With revPBE, we obtain for the (100) surface of Mg2CdO3 (C2/m) (6.6 Å film) (remark: doubtful: it includes the strain energy of another functional's geometry) a γ_surf of 0.43 J/m^2.
With PBEsol, we obtain for the (10-10) surface of HfZrC2 (R-3m) (3.8 Å film) a γ_surf of 3.04 J/m^2.
Calculations on C14 Laves phase ZrRu2 (10-10) (thickness t = 8.9 Å) with PBEsol yield a γ_surf of 2.74 J/m^2.
With MACE-MPA-0 (machine-learned potential), we obtain for the (010) surface of Nb3TiO8 (Cmmm) (10.4 Å film) a γ_surf of 0.70 J/m^2.
Calculations on PtNiGeSi (010) (P2_1/m, monoclinic) (thickness t = 7.1 Å) with r2SCAN+rVV10 yield a γ_surf of 1.85 J/m^2.
Calculations on Fe2CoNi (100) (Pmma, orthorhombic) (thickness t = 3.5 Å) with PBEsol yield a γ_surf of 2.75 J/m^2.
With PET-MAD-S 1.6+D3(BJ) (machine-learned potential), we obtain for the (100) surface of Bi2NbVO8 (I-4m2) (11.1 Å film) a γ_surf of 0.53 J/m^2.
With WC, we obtain for ordered Cs0.5Rb0.5H (11-20) (R-3m, rhombohedral) (thickness t = 6.6 Å) (remark: doubtful: it includes the strain energy of another functional's geometry) a γ_surf of 0.24 J/m^2.
With PBEsol, we obtain for TaNi2 (110) (I4/mmm, tetragonal) (thickness t = 11.2 Å) (remark: doubtful: it includes the strain energy of another functional's geometry) a γ_surf of 2.40 J/m^2.
Calculations on SnF2 (111) (Fm-3m, cubic) (thickness t = 16.7 Å) with SevenNet-l3i5 (machine-learned potential) yield a γ_surf of 0.05 J/m^2.
Calculations on ordered In0.8Ga0.2P0.2As0.8 (100) (I-4m2, tetragonal) (thickness t = 4.2 Å) with AM05 yield a γ_surf of 0.45 J/m^2.
Calculations on rocksalt HfC (001) (thickness t = 7.0 Å) with WC (remark: doubtful: it includes the strain energy of another functional's geometry) yield a γ_surf of 1.98 J/m^2. Experimentally, HfC (phase not stated) has a mean surface energy of 1.825 J/m² (1773 K, multiphase equilibrium).